When CeS [No. 225] is calculated with DFT-r2SCAN, the unscreened Drude plasma energy is 3.82 eV, the energy of the lowest-lying plasmon is 3.11 eV, the optical transparency window width ΔE above the plasmon is 0.00 eV, the plasmonic quality factor −ε1/ε2 at 633 nm is 0.21, the absorptance averaged over the solar spectrum in the opaque limit is 43 % and the VLT (10 nm film) is 53 %. When it is measured, the plasma energy is 4.83 eV (single crystal, unscreened, from low-energy Drude fit, reflectivity). When HfTaW4 [F-43m] is calculated with DFT-r2SCAN, the unscreened Drude plasma energy is 5.08 eV, the energy of the lowest-lying plasmon is 23.19 eV, the absorptance averaged over the solar spectrum in the opaque limit is 44 %, the VLT (10 nm film) is 12 % and the average interband dielectric loss factor ε″ over the 800–2500 nm band is 16. When Y8Si3AsTe3 [No. 166] is calculated with r²SCAN+rVV10, the unscreened Drude plasma energy is 2.19 eV, the lowest bare plasma energy over all polarisations is 1.86 eV, the energy of the lowest-lying plasmon is 15.08 eV, the absorptance averaged over the solar spectrum in the opaque limit is 62 %, the VLT (10 nm film) is 43 % and the width of the hyperbolic frequency range is 0.00 eV. When Cu2InTe3 [No. 44] is calculated with r²SCAN+rVV10, the unscreened Drude plasma energy is 3.31 eV, the lowest bare plasma energy over all polarisations is 2.98 eV, the energy of the lowest-lying plasmon is 1.41 eV, the optical transparency window width ΔE above the plasmon is 0.00 eV, the absorptance averaged over the solar spectrum in the opaque limit is 65 % and the VLT (10 nm film) is 55 %. We ran DFT-r2SCAN on ZrInAl [No. 141] and found that its unscreened Drude plasma energy is 3.49 eV, its lowest bare plasma energy over all polarisations is 3.05 eV, its energy of the lowest-lying plasmon is 14.46 eV, its absorptance averaged over the solar spectrum in the opaque limit is 44 %, its VLT (10 nm film) is 21 % and its width of the hyperbolic frequency range is 0.00 eV. When Sr2Cu4AgSb3 [P-4m2] is calculated with DFT-r2SCAN, the unscreened Drude plasma energy is 3.54 eV, the lowest bare plasma energy over all polarisations is 2.32 eV, the energy of the lowest-lying plasmon is 12.87 eV, the absorptance averaged over the solar spectrum in the opaque limit is 53 %, the VLT (10 nm film) is 34 % and the width of the hyperbolic frequency range is 0.08 eV. We ran DFT-r2SCAN on La6InSb [No. 123] and found that its unscreened Drude plasma energy is 3.44 eV, its lowest bare plasma energy over all polarisations is 3.28 eV, its energy of the lowest-lying plasmon is 9.95 eV, its plasmonic quality factor −ε1/ε2 at 633 nm is 0.70, its absorptance averaged over the solar spectrum in the opaque limit is 34 % and its VLT (10 nm film) is 28 %. We ran DFT-r2SCAN on V3WMn2 [No. 123] and found that its unscreened Drude plasma energy is 3.67 eV, its lowest bare plasma energy over all polarisations is 1.33 eV, its energy of the lowest-lying plasmon is 15.48 eV, its absorptance averaged over the solar spectrum in the opaque limit is 40 %, its VLT (10 nm film) is 18 % and its width of the hyperbolic frequency range is 0.00 eV.